DFT results

amorphous SiO2 surface bearing 4.1 OH groups per nm², reaction [C5H13O2Si]* + Ru(chd)(CO)3 → [C5H13O2Si]Ru(chd)(CO)2* + CO (Ru(chd)(CO)3 = tricarbonyl(1,3-cyclohexadiene)ruthenium) at a full inhibitor layer of trimethoxy(propyl)silane (bound by Si(nPr)(OMe)3 + H* → SiC5H13O2* + CH4O; 2.8 per nm²), A = 1.45 nm² per cell by optB88-vdW//r2SCAN+rVV10 (remark: not checked against measurements; one patch of a glass that a learned potential made; the slab has a lower form) -> reaction energy (from the separated reactants to the adsorbed products) 0.84 eV, reaction energy (from the separated reactants to the separated products) 1.02 eV
the reaction SiH2CH3* → CH3* + SiH2* on Ni/Si-terminated NiSi(111) by RPBE//rev-vdW-DF2 (remark: not checked against measurements) -> reaction energy (each species adsorbed separately) -0.38 eV
surface reaction NH3* + Br* ⟶ NH2* + HBr* on the Mo(110) slab by optB88-vdW//rev-vdW-DF2 (remark: not checked against measurements) -> reaction energy (each species adsorbed separately) 1.74 eV
bare (001) face of TiSi2 in the C54 structure (Strukturbericht notation), reaction [C4H10O3P]* + Ru(tmm)(CO)3 → [C4H10O3P]Ru(tmm)(CO)2* + CO (Ru(tmm)(CO)3 = tricarbonyl(trimethylenemethane)ruthenium) at a full inhibitor layer of butylphosphonic acid (bound by BuPO3H2 → PC4H10O3* + H*; 3.8 per nm²), less one molecule per cell,, A = 1.57 nm² per cell by optB88-vdW//r2SCAN+rVV10 (remark: not checked against measurements; the slab has a lower form) -> reaction energy (from the separated reactants to the adsorbed products) 0.31 eV, reaction energy (from the separated reactants to the separated products) 0.55 eV
the reaction AlCl2I* → AlClI* + Cl* on Al/Rh-terminated RhAl(110) by rev-vdW-DF2 (remark: this method puts whole depositions too far uphill; a pose with a barely broken bond is lower) -> reaction energy (each species adsorbed separately) 0.03 eV
*SiBr3Cl → *SiBr2Cl + *Br on Mo3Si(110) (Si-terminated) by r2SCAN+rVV10//rev-vdW-DF2 (remark: not checked against measurements) -> reaction energy (each species adsorbed separately) -1.43 eV
elementary step SiCl2I* → SiCl2* + I* on the Ru/Si-terminated (110) surface of RuSi in the CsCl structure type by r2SCAN+rVV10//rev-vdW-DF2 (remark: not checked against measurements) -> reaction energy (each species adsorbed separately) -0.15 eV
amorphous MoO3 with 4.1 OH/nm² (model of the native oxide on Mo), reaction [C4H9O3P]H* + HfCl4 → [C4H9O3P]HfCl3* + HCl at a full inhibitor layer of butylphosphonic acid (bound by BuPO3H2 + OH* → PC4H10O3* + H2O; 3.4 per nm²), less one molecule per cell,, A = 1.46 nm² per cell by rev-vdW-DF2//r2SCAN+rVV10 (remark: not checked against measurements; one patch of a glass that a learned potential made; the reference layer relaxed to a lower form) -> reaction energy (from the separated reactants to the adsorbed products) -0.96 eV
hybrid organosilica glass (SiCOH) with CH2 substituted for one in four bridging oxygens (simulation cell Si32C16O48H32), reaction Si-C + HCl → Si-Cl + H-C of one molecule with one Si-C bond, scission of one 1.87 Å bond chosen for its low-lying transition state, with 2 O and 2 C around the attacked silicon and 2 H and 2 Si around the leaving carbon, whose other bonds lie 108°, 108° and 120° from it by rev-vdW-DF2 on r2SCAN+rVV10 geometries (remark: the same calculation in r2SCAN+rVV10 missed its lab check on reaction energies; the glass is a bond-switching model) -> reaction energy (from the free gas and the empty glass, negative if favourable) -0.07 eV
Al(CH3)2Cl dissociation into Al(CH3)Cl and CH3 on the Al-terminated (110) surface of γ-TiAl by optB88-vdW//rev-vdW-DF2 (remark: this method puts whole depositions too far uphill) -> reaction energy (each species adsorbed separately) -0.01 eV
the reaction N2* → 2 N* on Al-terminated RuAl(100) by optB88-vdW//rev-vdW-DF2 (remark: not checked against measurements) -> reaction energy (each species adsorbed separately) -0.60 eV
O2(a) → 2 O(a) over Ru(10-15) predosed with O to 8.9 atoms/nm², in-plane cell area 1.35 nm² by RPBE//rev-vdW-DF2 (remark: not checked against measurements; the layer rearranges into a higher form than its reference, and a lower one may exist; the search may have missed a lower arrangement of the layer) -> reaction energy (each species adsorbed separately) -1.80 eV
Nb(110) with 3.3 Cl per nm² on its terrace, etch step *NbOCl2 + *Cl → NbOCl3(g) (the Nb is an adatom, and takes Cl from the terrace), 1.23 nm² cell by rev-vdW-DF2//r2SCAN+rVV10 (remark: not checked against measurements; the initial surface has a lower form) -> reaction energy (to the separated products) 4.54 eV, reaction energy (to the adsorbed products, before desorption) 0.22 eV, reaction energy (to the adsorbed product in its lowest form found) -0.22 eV
transfer of one acetylacetonate ligand from adsorbed Rh(acac)3 to the Rh(111) surface to leave adsorbed Rh(acac)2, acac: acetylacetonate by r2SCAN+rVV10//rev-vdW-DF2 (remark: this method puts whole depositions too far uphill; the slab's lower magnetic state isn't used) -> reaction energy (each species adsorbed separately) -1.54 eV
hydroxylated ZrO2(-111) in the monoclinic phase, with 4.5 bridging OH/nm², reaction [C5H7O2]* + MoO2Cl2 → Cl* + [C5H7O2]MoO2Cl* at a full inhibitor layer of acetylacetone (enol) (bound by Hacac + OH* → C5H7O2* + H2O; 3.0 per nm²), A = 1.33 nm² per cell by HSE06-D3(BJ)//r2SCAN+rVV10 (remark: not checked against measurements) -> reaction energy (from the separated reactants to the adsorbed products) -0.64 eV
reaction CCCCC* → CCCC* + C* on the Si-terminated tetragonal MoSi2(112) surface by RPBE//rev-vdW-DF2 (remark: not checked against measurements; the surface itself rearranges) -> reaction energy (each species adsorbed separately) 0.86 eV
reaction SiH3N(CH3)2* → SiH2N(CH3)2* + H* on Si-terminated ZrSi2(021) (axes c < a < b) by optB88-vdW//rev-vdW-DF2 (remark: not checked against measurements) -> reaction energy (each species adsorbed separately) -0.87 eV
a-SiCN:H with 21 at.% H (modeled as Si46N32C26H28), reaction Si-N + NH3 → Si-NH2 + H-N of one molecule with one Si-N bond, mean of representative bonds, n = 3 by r2SCAN on r2SCAN+rVV10 geometries (remark: the same calculation in r2SCAN+rVV10 missed its lab check on reaction energies; the glass is a bond-switching model; this glass's gap and easiest reactions may be those of defects; many such bonds gave no path; at some sites the attacked bond doesn't fully break) -> reaction energy (from the free gas and the empty glass, negative if favourable) 1.77 eV
reaction Al(CH3CH(CH2)CH3)(iPr-amd)* → Al(iPr-amd)* + CH3CH(CH2)CH3* on Al-terminated θ-CuAl2(001), iPr-amd: N,N'-diisopropylacetamidinate by rev-vdW-DF2 (remark: this method puts whole depositions too far uphill) -> reaction energy (each species adsorbed separately) 0.33 eV
*CH2C(CH2)O → *CH2C(CH)O + *H over Pt(111) by RPBE//rev-vdW-DF2 (remark: not checked against measurements) -> reaction energy (each species adsorbed separately) 0.17 eV
amorphous Ta2O5 surface bearing 4.7 OH groups per nm², reaction O-H* + MoO2(acac)2 → O-MoO2(acac)* + Hacac (MoO2(acac)2 = bis(acetylacetonato)dioxomolybdenum), A = 1.27 nm² per cell by HSE06-D3(BJ)//r2SCAN+rVV10 (remark: not checked against measurements; one patch of a glass that a learned potential made; the slab has a lower form) -> reaction energy (from the separated reactants to the adsorbed products) -2.38 eV, reaction energy (from the separated reactants to the separated products) -1.25 eV, reaction energy (from the separated reactants to the separated products, with the surface annealed) -1.62 eV, desorption energy of the gaseous product 1.14 eV
adsorbate-free Si(001)-(2×1) with one P atom immediately below the reaction site, reaction AsH3(g) → AsH2* + H* (dissociative adsorption) at the two atoms of one dimer (bare Si and bare Si), A = 2.36 nm² per surface cell by r2SCAN+rVV10 (remark: not checked against measurements) -> reaction energy (from the separated reactants to the product) -2.60 eV
otherwise H-covered Si(001) with a (2×1) reconstruction, reaction BH2* + H* → BH* + H2(g) (elimination from an adsorbed fragment; the group's H leaves with the other site's H) at the two atoms of one dimer (Si-BH2 and Si-H), A = 2.36 nm² per surface cell by r2SCAN+rVV10 (remark: not checked against measurements; the path's product lies well above the lowest) -> reaction energy (to the separated products) 2.23 eV, reaction energy (to the adsorbed products, before desorption) 2.20 eV, desorption energy of the gaseous product 0.04 eV
*SiH2F → *SiHF + *H on Mo5Si3(110) (Si-terminated) by optB88-vdW//rev-vdW-DF2 (remark: not checked against measurements) -> reaction energy (each species adsorbed separately) -0.01 eV
clean (0001) surface of cobalt, reaction MoOF4 → MoOF3* + F*, A = 0.84 nm² per cell by RPBE//r2SCAN+rVV10 (remark: not checked against measurements) -> reaction energy (from the separated reactants to the adsorbed products, with the surface annealed) -0.08 eV
bond scission of adsorbed SiCl2N(CH3)2 that gives N(CH3)2* and SiCl2* on Si-terminated WSi2(112) with the tetragonal crystal structure by rev-vdW-DF2 (remark: not checked against measurements) -> reaction energy (each species adsorbed separately) 0.19 eV
clean (110) surface of tungsten, reaction [C5H7O2]* + Mo(cht)(CO)3 → [C5H7O2]Mo(cht)(CO)2* + CO (Mo(cht)(CO)3 = tricarbonyl(cycloheptatriene)molybdenum) at a full inhibitor layer of acetylacetone (enol) (bound by Hacac → C5H7O2* + ½ H2; 2.7 per nm²), A = 1.48 nm² per cell by optB88-vdW//r2SCAN+rVV10 (remark: not checked against measurements; a spectator ligand has slipped on or left its metal) -> reaction energy (from the separated reactants to the adsorbed products) 0.88 eV
bare β-Si3N4(0001), etch step *NH2 + *NH → *N + NH3(g) (NH3 forming from NH2 and a neighbouring NH; once the site has reacted with 3 HF), 1.50 nm² cell by r2SCAN+rVV10 (remark: not checked against measurements; the initial surface may have a lower form; the surface is metastable, as it has a lower form) -> reaction energy (to the separated products) 2.25 eV, reaction energy (to the adsorbed products, before desorption) -0.22 eV
Si0.5Ge0.5(100)-(2×1), with one Cl on each dimer atom, etch step (*Ge)(*Si)SiCl2 + HCl(g) → (*Si)SiCl3 + *GeH (HCl breaking the Si-Ge back bond; once the site has reacted with 1 HCl), 1.22 nm² cell by rev-vdW-DF2//r2SCAN+rVV10 (remark: not checked against measurements; includes the strain of a crowded layer; one random arrangement of the alloy; other bonds change too) -> reaction energy (from the separated reactants to the product) 0.61 eV
TiN(100) (clean surface), reaction Zr(NMe2)4 → Zr(NMe2)3* + NMe2* (Zr(NMe2)4 = tetrakis(dimethylamido)zirconium), A = 1.16 nm² per cell by r2SCAN+rVV10 (remark: not checked against measurements) -> reaction energy (from the separated reactants to the adsorbed products) -2.54 eV
decomposition of surface-bound C2H2 to 2 surface-bound CH fragments on cobalt/silicon-terminated CoSi(100) by optB88-vdW//rev-vdW-DF2 (remark: not checked against measurements) -> reaction energy (each species adsorbed separately) 0.03 eV
surface reaction SiN_ad → N_ad + Si_ad on the Ni termination of δ-Ni2Si(100) (unit cell with b < a < c) by RPBE//rev-vdW-DF2 (remark: not checked against measurements; the surface itself rearranges) -> reaction energy (each species adsorbed separately) 0.23 eV